At the r2SCAN level, a Ga atom (bonded to 4 O at 1.82 to 1.89 Å) in amorphous In-Ga-Zn-O (In:Ga:Zn = 1:3:2) (pristine, quenched model 3) (remark: such values missed their lab check; a learned potential made the glass) shows a ⁷¹Ga NMR quadrupolar coupling parameter C_Q of -17.5 MHz and an electric-field-gradient (EFG) asymmetry η of 0.82.
At the r2SCAN level, a Ga atom (bonded to 4 O; 3.13 Å from the defect) at an O vacancy (charge 0; the missing O was bonded to 3 Ga; nearest metals Ga at 1.1 Å, Ga at 1.7 Å, Ga at 2.6 Å, Ga at 3.1 Å and Ga at 3.5 Å) in am-Ga2O3 (remark: such values missed their lab check; a learned potential made the glass) shows a ⁷¹Ga NMR quadrupolar coupling parameter C_Q of -12.8 MHz and an electric-field-gradient (EFG) asymmetry η of 0.46.
At the scalar-relativistic ωB97M-V level, the zinc–osmium neutral-atom pair in isolation (pair energy minus the sum of the isolated-atom energies, lowest state found) (remark: not checked against measurements) shows a V(r = 0.35 Å) of 7954.2 eV, a V(r = 0.4 Å) of 5384.6 eV, a V(r = 0.45 Å) of 3778.1 eV, a V(r = 0.5 Å) of 2716.6 eV, a V(r = 0.6 Å) of 1436.6 eV and a V(r = 0.7 Å) of 780.5 eV.
At the rev-vdW-DF2 level, Al(CH3)2Cl2/Al3Ta(110) (Al-terminated) shows a net atoms-in-molecules (AIM) charge of the adsorbate of -0.94 e, a Δφ on adsorption at 1.4 nm² per adsorbate of 0.36 eV and a highest adsorbate normal-mode frequency (harmonic approximation) of 3012 cm-1.